crystal  symmetry  system  method  remark  result
adsorbate-free Co(0001)  -  C atom (in C2H6Al; bonded to 3 H and Al; C-Al 2.02 Å) of the adsorbed product of the step AlHMe2 → AlMe2* + H*, coverage 1.19 per nm²  r2SCAN ΔSCF on r2SCAN+rVV10 geometries  its lab check passed, but had no case like this; the product may have lower forms  C 1s core-level binding energy (CLBE, Fermi-level reference, aligned to one measured peak) 283.04 eV
interfacial Au in the coincidence cell of Cu(111) on Ta-terminated trigonal Ta2N(0001)  -  one solute atom per 0.72 nm², matched at 13:9 surface cells, rotated by 13.9°, Ta2N strained by -1.2% and -1.2%  RPBE  the same calculation in r2SCAN missed its lab check; an idealized interface, with no sites tried inside the Ta2N; the conductor would break within itself first  effect of solute on work of separation, per solute atom, Rice-Wang (positive = cohesion-enhancing, negative = embrittling), Cu-side fracture surface carrying the solute -0.30 eV
PtF5I + HI → PtF4I2 + HF protolysis transition state in the gas phase  -  triplet path, step 2 of 2  ωB97X-D3(BJ)  -  d(Pt–F) for the bond broken by the reaction 3.26 angstrom; MBO(Pt–F) for the bond broken during the reaction 0.04; d(H–I) for the bond broken by the reaction 3.19 angstrom; MBO(H–I) for the bond broken during the reaction 0.00; Pt–I distance (bond formed in the reaction) 2.87 angstrom; Mayer bond order (MBO) of the Pt–I bond created during the reaction 0.16
atomic I adsorbed on Ru/Si-terminated CsCl-type RuSi(110) precovered with 5.1 I per nm²  -  0.97 nm² cell  rev-vdW-DF2  -  closest I(ads)–Ru(surf) contact 2.68 angstrom
the aqueous cleavage of the Si-N bond of SiCl(OH)2-NHSiH3 (a cluster model of nitride with leftover Cl) by OH⁻ with N(CH3)4⁺  -  3 further explicit waters, etchant at 1 mol/L, its parts already together, associative path  ωB97M-V/SMD//B3LYP-D4  this method missed its lab check; ωB97M-V's Si-N barriers are far below those from measured etch rates  activation free energy at 25 °C (largest rise from the reactants or any earlier minimum) 72.0 kJ mol⁻¹; log₁₀(k_TST/s⁻¹) per bond (25 °C, [preassociated etchant] = 1 M) 0.2
Al7BN8  Cm  substitutional Ag on the B site, an ordered alloy  r2SCAN  -  Bader charge of the Ag atom in charge state -1 0.57 e; Bader charge of the Ag atom in charge state -2 0.35 e
gas-phase abstraction by Cl from Ir(N,N'-dimethylacetamidinate)(CO)2, giving Ir(CH3NC(CH2)NCH3)(CO)2 + HCl  -  Me-amd: N,N'-dimethylacetamidinate  transition-state theory with Eckart tunneling on PBE0-D3(BJ)//ωB97X-D3(BJ)  not checked against measurements; overstated, as the saddle lies below the reactants; the pair may be trapped as a complex  log10(k_∞/cm³ molecule⁻¹ s⁻¹) at 100 °C -9.4; log10(k_∞/cm³ molecule⁻¹ s⁻¹) at 200 °C -9.4; log10(k_∞/cm³ molecule⁻¹ s⁻¹) at 300 °C -9.4; log10(k_∞/cm³ molecule⁻¹ s⁻¹) at 400 °C -9.6
bare Ni(111)  -  ordered monolayer of the alkyne C10H18 (R-C≡CH → RCC* + ½ H2, R = octyl)  rev-vdW-DF2  not checked against measurements; a small difference, which magnifies errors  ΔE per added molecule (3.85 → 4.81 molecules/nm², ΔE < 0 favorable) -2.4 eV; ΔE per added molecule (4.81 → 5.50 molecules/nm², ΔE < 0 favorable) -2.0 eV
4H-SiC (P63mc) with Al on 0.781% of the C sites (3.8×10²⁰ cm⁻³)  -  periodic array of neutral dopants, site beside 4 Si (quasi-cubic), at the undoped r2SCAN lattice, site symmetry 3m, no spin-orbit coupling  TASK on r2SCAN geometries  not checked against measurements; another form is close in energy, and other methods may prefer it  computed dopant-induced band-gap change ΔE_g between host-derived band edges 0.060 eV
4H-SiC  P63mc  substitutional vanadium on the Si site paired with a C monovacancy, 4H polytype, charge -2, spin 1/2, on the hexagonal site of C and the quasi-cubic site of Si, about Cs symmetry, nucleus: Si with 4 C at 1.84 to 1.92 Å, 3.26 Å from the atom with the most spin, mean of 2 alike  DD-PBE0 on HSE06 geometries  -  atomic spin population (Voronoi partitioning) 0.008 electrons
gas-phase addition reaction of MoO2Cl2 with HBr giving MoO(OH)BrCl2  -  -  CCSD(T)//ωB97X-D3(BJ)  not checked against measurements  Δ_rH(298 K) 16.1 kJ mol⁻¹
SiO2 on Si0.5Ge0.5(001) strained to Si  -  Ge atom (bonded to 2 Si at 2.36 to 2.37 Å and 2 Ge at 2.39 to 2.42 Å; 2.7 Å from the defect's centre; 7.8 Å into the Si0.5Ge0.5 from the interface) at interstitial H (charge -1; 7.9 Å into the Si0.5Ge0.5 from the interface) in a stack  HSE06  one small model of the interface; the alloy is an ordered stand-in  ground-state IAO charge of Ge -0.07 e
otherwise bare Ge(001)-(2×1)  -  reaction SiH2Cl* → SiHCl* + H* (decomposition of an adsorbed fragment; the group's H moves to a surface Ge atom that is three or more bonds from its site, and its Si atom bonds to a surface Ge atom that is two bonds from its site) at the two atoms of one dimer (Ge-SiH2Cl and Ge-Cl), 2.56 nm² cell  transition-state theory on RPBE//r2SCAN+rVV10  r2SCAN+rVV10 missed its lab check on barriers; a higher saddle may lie on the way; a state with two lone dangling bonds may have a lower, spin-polarized form; other bonds change too; the reference surface relaxed to a lower form  decadic logarithm of the kinetic constant for passing over the barrier, k in s⁻¹, at 300 °C 1.9; decadic logarithm of the kinetic constant for passing over the barrier, k in s⁻¹, at 400 °C 3.6; decadic logarithm of the kinetic constant for passing over the barrier, k in s⁻¹, at 500 °C 4.8
H interstitial close to the Si(001)/HfSiO4 interface  -  0.2 Å into the amorphous HfSiO4 from interface 2, the lower (001) face of Si against HfSiO4, bonded to 1 O at charge +1, bonded to 1 Si at charge -1  HSE06  one site in one model; shallow levels aren't counted; its depth differs with its charge  energetically favored charge state with E_F at the VBM of silicon 1 e; charge state of lowest formation energy at the Si conduction band minimum -1 e
hexagonal La2O3  P-3m1  Ge on La's site next to Zr on La's site, charge +2, atom: O with 1 Ge at 1.81 Å, 1 Zr at 2.20 Å and 2 La at 2.55 Å, 1.8 Å from the defect  HSE06 ΔSCF on r2SCAN geometries  such values missed their lab check  O 1s core-level shift relative to the same site in the perfect crystal 1.56 eV; O 1s core-level shift with respect to the site-averaged pristine bulk value 1.69 eV
Al_N in the TiN(001)/a-ZrO2/TiN(001) stack with 5.2 excess O per nm²  -  1.8 Å from the electrode's outer plane at interface 1, at a site bonded to 5 Ti, 8.6×10¹³ per cm²  LAK  one site in one model; the defect moves or rebonds away from this site; includes another atom's leaving its site; includes a wider rearrangement of the stack; not checked against measurements  formation energy at the electrode's Fermi level (against fcc Al and N2 molecules) -0.11 eV
(111) facet of In2O3 in the bixbyite structure, hydroxylated to 3.4 bridging OH per nm²  -  surface In atom (bonded to 5 O, and to O of the adsorbate; 1.3 Å below the adsorbate-free surface's top heavy atom; one of 3 alike) beside the adsorbed product of the step OH* + H2O2 → OOH* + H2O, coverage 0.56 per nm²  HSE06 ΔSCF on r2SCAN+rVV10 geometries  its calibration, in a metal, may not carry over; the product may have lower forms  In 3d5/2 core-level binding energy (CLBE, from the surface's pre-adsorption vacuum level, aligned to one measured peak) 448.73 eV
hydroxylated (001)-oriented monoclinic HfO2 surface with 7.6 × 10¹⁴ bridging OH/cm²  -  band of the O-H stretch of OH bonded to two Hf (3 modes per cell) at the reacting site before the step O-H* + MoO2Cl2 → O-MoO2Cl* + HCl, 1.1 nm² cell  PBEsol  -  average bond length for the stretching mode 0.971 angstrom
α-cristobalite SiO2(101) with 4.9 single silanols per nm²  -  band of the Ru-C stretch of CH bonded to two C and Ru (mixed with the skeletal bend at CH bonded to two C and Ru; one mode per cell) at the reacting site after the step Ru(chd)(CO)3 → Ru(chd)(CO)2* + CO (chd = 1,3-cyclohexadiene), 1.6 nm² cell  rev-vdW-DF2  such values missed their lab check in r2SCAN+rVV10; the product may have lower forms; less sure, as it couples to atoms that were held  ω_harm 426 cm⁻¹
Nb segregated at the Σ3 (111)[1-10] symmetric tilt grain boundary in fcc Cu  -  one solute atom per 0.66 nm²  r2SCAN  only its sign was checked against measurements  Rice-Wang strengthening energy per solute atom (positive = strengthening, negative = embrittling), solute in its most stable site on either fracture surface -0.04 eV; ΔW_sep (solute at its lowest-energy fracture-surface site) -0.01 J m-2
Si(111) surface terminated by one H per top-layer Si, after replacement of 5.2 per nm² of the H by F  -  one impact of a neutral 25 eV Ar atom, incident along the normal, on a line that passes 1.28 Å from F 1.6 Å above the top and 1.25 Å from Si 0.1 Å below the top, slab at 0 K, depths below the host's highest atom, negative above it  r2SCAN molecular dynamics  one trajectory, not a mean  kinetic energy of the substrate at t = 32.6 fs 6.35 eV; kinetic energy of the substrate at t = 39.9 fs 5.53 eV; kinetic energy of the substrate at t = 87.9 fs 5.49 eV; kinetic energy of the substrate at t = 227.4 fs 5.64 eV; kinetic energy of the substrate at t = 336.9 fs 3.85 eV; kinetic energy of the substrate at t = 498.9 fs 2.80 eV
pristine AlN(10-10)  -  band of the antisymmetric C-H stretch of CH3 bonded to N (the highest in wavenumber of 3 such; one mode per cell) at the reacting site after the step Hf(NMe2)4 → Hf(NMe2)3* + NMe2*, 0.9 nm² cell  PBEsol  the product may have lower forms  average bond length for the stretching mode 1.105 angstrom
one zinc atom incorporated on the nickel sublattice of NiAl at 1.4 Å below the aluminum-terminated (100) face  -  -  RPBE on rescaled rev-vdW-DF2 geometries  the same calculation in rev-vdW-DF2 missed its lab check on pure metals  seg. energy (ref. like site at depth 4.3 Å, negative favors this site) -0.04 eV
interstitial O2 in an amorphous In–Ga–Zn oxide with atomic ratio In:Ga:Zn = 2:1:2  -  at a site beside a void where it rests at charge 0 as a triplet O2 molecule, with O bonded to no metal, and O bonded to no metal  HISS  a learned potential made the glass; not checked against measurements, and a related check on crystals missed; one site in one model  double acceptor level (2−/−) below E_c 1.64 eV